{"compound": "CmCuZnP2", "space_group": "P3m1", "method": "r2SCAN meta-GGA", "mean net atomic charge of curium from Bader analysis [e]": 1.58, "mean Bader effective charge QB of Cu [e]": 0.25, "mean Bader effective charge QB of Zn [e]": 0.65, "mean Bader effective charge QB of P [e]": -1.23}
{"compound": "Li5Ni3Co2O10", "space_group": "P-1", "method": "r²SCAN+U", "mean Bader effective charge QB of Li [e]": 0.90, "mean Bader effective charge QB of Ni [e]": 1.35, "mean Bader effective charge QB of Co [e]": 1.65, "mean Bader effective charge QB of O [e]": -1.19}
{"compound": "cubic BaCaPt4", "space_group": "F-43m", "method": "r2SCAN meta-GGA", "mean Bader effective charge QB of Ba [e]": 1.21, "mean Bader effective charge QB of Ca [e]": 1.44, "mean Bader effective charge QB of Pt [e]": -0.66}
{"compound": "RbCu2ICl2", "space_group": "P21/m", "method": "r²SCAN+rVV10", "mean Bader effective charge QB of Rb [e]": 0.86, "mean Bader effective charge QB of Cu [e]": 0.46, "mean Bader effective charge QB of I [e]": -0.36, "mean Bader effective charge QB of Cl [e]": -0.71}